* Pd(111)/HfO$_{2}$(100) (polar orthorhombic hafnia structure) interface: r2SCAN+rVV10 (remark: this method failed a lab check: a work of adhesion's change between two substrates) work of separation 1.42 J/m², work of adhesion (at most twice the metal's surface energy) 1.42 J/m², contact angle 104 degrees
* Fm-3m Au(100) on P63/mmc BaNiO3(10-10): r2SCAN+rVV10 with HSE06 band edges (remark: this method failed a lab check: a barrier's change between two metals on one substrate) electron barrier 1.62 eV, hole barrier 1.57 eV
* NiGe/Ge(110) Schottky contact: DFT (r2SCAN) interface energy 1.05 J/m²
* OsAl$_{2}$(001) [I4/mmm] deposited on InSb(100) [F$\bar{4}$3m], fit 2: r2SCAN+rVV10 work of separation 1.47 J/m², shortest distance across 2.72 Å, interface dipole -1.00 eV
* I4/mmm ZrAl3(001) on F-43m CdS(110): r2SCAN+rVV10 shortest distance across 2.55 Å, interface dipole -0.300 eV
* 4H-SiC/amorphous BeZrO$_{3}$ interface: dielectric-dependent PBE0 (remark: a learned potential made the glass) computed insulator gap 6.05 eV
* Im-3m Na(111) on Pn-3m Cu2O(111): r2SCAN+rVV10 shortest distance across 2.31 Å, interface dipole -1.51 eV
* GaAs0.5Sb0.5/In0.0625Ga0.9375As0.4375Sb0.5625 on In0.0625Ga0.9375As0.4375Sb0.5625(001): HSE06 + SOC electron barrier from the first layer into the second -0.00814 eV, hole barrier from the first layer into the second -0.0143 eV, computed first layer's gap 0.638 eV, computed second layer's gap 0.615 eV
* F-43m GaAs(110) on P63/mmc CaIn2P2(10-10): r2SCAN+rVV10 with HSE06 band edges valence offset (film less substrate) -1.54 eV, conduction offset (film less substrate) -1.37 eV
* CdS(110) [F$\bar{4}$3m]/BN(110) [F$\bar{4}$3m] interface: r2SCAN+rVV10 with HSE06 band edges valence offset (film less substrate) 0.785 eV, conduction offset (film less substrate) -2.90 eV
* P6222 NbGe2(0001) on R-3m B(10-11): r2SCAN+rVV10 with HSE06 band edges (remark: this method failed a lab check: a barrier's change between two metals on one substrate) electron barrier 1.69 eV, hole barrier 0.362 eV
* CsPbF$_{3}$(100) [Pm$\bar{3}$m] deposited on BaSnO$_{3}$(100) [Pm$\bar{3}$m], fit 2: r2SCAN+rVV10 work of separation 1.24 J/m², shortest distance across 2.06 Å, interface dipole -2.76 eV
* film of Mg2V2O7(001) on Cu2ZnGeS4(110): r2SCAN+rVV10 with HSE06 band edges valence offset (film less substrate) -2.78 eV, conduction offset (film less substrate) -0.222 eV
* CsICl$_{2}$(01$\bar{1}$2) [R$\bar{3}$m] deposited on ZnO(10$\bar{1}$0) [P6$_{3}$mc]: r2SCAN+rVV10 work of separation 0.525 J/m², shortest distance across 2.38 Å, interface dipole -0.220 eV
* AlNbO$_{4}$(110) [C2/m] deposited on Sr$_{2}$SnS$_{4}$(100) [Ama2]: r2SCAN+rVV10 work of separation 1.06 J/m², shortest distance across 2.50 Å, interface dipole 1.22 eV
* InGaSb$_{2}$(100) [P$\bar{4}$m2] [zincblende (110)] deposited on Cu$_{2}$MgSiS$_{4}$(010) [Pmn2$_{1}$]: r2SCAN+rVV10 work of separation 0.553 J/m², shortest distance across 2.59 Å, interface dipole -0.104 eV
* CaZrO$_{3}$(100) [Pnma]/La$_{2}$Zr$_{2}$O$_{7}$(110) [Fd$\bar{3}$m] interface: r2SCAN+rVV10 with HSE06 band edges valence offset (film less substrate) -0.640 eV, conduction offset (film less substrate) -0.554 eV
* GeO$_{2}$(10$\bar{1}$0) [P3$_{1}$21]/Sr$_{3}$P$_{4}$(010) [Fdd2] interface: r2SCAN+rVV10 with HSE06 band edges valence offset (film less substrate) -2.78 eV, conduction offset (film less substrate) 1.15 eV
* monolayer InOBr stacked on monolayer WSSe: r2SCAN+rVV10 with HSE06 band edges electron barrier from the lower sheet into the upper -0.958 eV
* CaNi$_{4}$O$_{8}$ in R$\bar{3}$m, No. 166: r2SCAN+U largest atomic moment 1.68 μB, magnetisation 0.00 T, lead of parallel spins over the best other order -3 meV per magnetic atom
* Ag(111) [Fm$\bar{3}$m] deposited on RbAlF$_{4}$(001) [P4/mbm]: r2SCAN+rVV10 (remark: this method failed a lab check: work of separation) work of separation 0.172 J/m²
* Li$_{2}$O(111) [Fm$\bar{3}$m] deposited on Bi$_{2}$O$_{2}$Se(112) [I4/mmm]: r2SCAN+rVV10 work of separation 0.854 J/m², shortest distance across 1.81 Å, interface dipole -1.17 eV
* Ta$_{3}$Y/amorphous ZrO$_{2}$: DFT (r2SCAN) (remark: a learned potential made the glass; this method failed a lab check: effective work function on HfO₂) effective work function 3.60 eV
* Cu(001)/Sb$_{2}$O$_{3}$(100) (valentinite type) interface: r2SCAN+rVV10 (remark: this method failed a lab check: a work of adhesion's change between two substrates) work of separation 0.540 J/m², work of adhesion (at most twice the metal's surface energy) 0.536 J/m², contact angle 137 degrees